Calculated properties

compound; symmetry; case; functional; remark; result
MoN; Pnma, #62; Ta impurity, Δμi ≤ 0 and vacancy E_f ≥ 0 as the only bounds on the rich limits, no limits from other compounds; optB86b-vdW on r2SCAN geometries; "the same calculation in r2SCAN missed its lab check; the perfect host can distort, which makes this less sure; this route is in doubt"; "activation energy for Mo-vacancy-mediated diffusion at equilibrium under Mo-rich conditions, referenced to the most stable site 3.96 eV; equilibrium Ea for Mo-vacancy-assisted diffusion from the ground-state site, N-rich 2.88 eV"
MoP; P-6m2; dissolved Y, rich limits set by the pure elements or spontaneous vacancies, ignoring other compounds; optB86b-vdW on r2SCAN geometries; "the same calculation in r2SCAN missed its lab check; this route is in doubt"; "activation energy for Mo-vacancy-mediated diffusion at equilibrium under Mo-rich conditions, referenced to the most stable site 5.99 eV; equilibrium Ea for Mo-vacancy-assisted diffusion from the ground-state site, P-rich 4.62 eV"
Mo3Al; Pm-3n, #223; In impurity, Δμi ≤ 0 and vacancy E_f ≥ 0 as the only bounds on the rich limits, no limits from other compounds; optB86b-vdW on r2SCAN geometries; "the same calculation in r2SCAN missed its lab check; this route is in doubt"; "activation energy for Mo-vacancy-mediated diffusion at equilibrium under Mo-rich conditions, referenced to the most stable site 7.18 eV; equilibrium Ea for Mo-vacancy-assisted diffusion from the ground-state site, Al-rich 5.66 eV"
Mo3Si; Pm-3n; dissolved Ag, rich limits set by the pure elements or spontaneous vacancies, ignoring other compounds; PBEsol on r2SCAN geometries; "the same calculation in r2SCAN missed its lab check; this route is in doubt"; "activation energy for Mo-vacancy-mediated diffusion at equilibrium under Mo-rich conditions, referenced to the most stable site 5.98 eV; equilibrium Ea for Mo-vacancy-assisted diffusion from the ground-state site, Si-rich 3.72 eV"
Mo2C; Pbcn, #60; Os impurity, Δμi ≤ 0 and vacancy E_f ≥ 0 as the only bounds on the rich limits, no limits from other compounds; optB86b-vdW on r2SCAN geometries; the same calculation in r2SCAN missed its lab check; "activation energy for Mo-vacancy-mediated diffusion at equilibrium under Mo-rich conditions, referenced to the most stable site 5.19 eV; equilibrium Ea for Mo-vacancy-assisted diffusion from the ground-state site, C-rich 4.91 eV"
MoC; P-6m2; dissolved Li, rich limits set by the pure elements or spontaneous vacancies, ignoring other compounds; r²SCAN; this method missed its lab check; "activation energy for Mo-vacancy-mediated diffusion at equilibrium under Mo-rich conditions, referenced to the most stable site 9.30 eV; equilibrium Ea for Mo-vacancy-assisted diffusion from the ground-state site, C-rich 8.45 eV"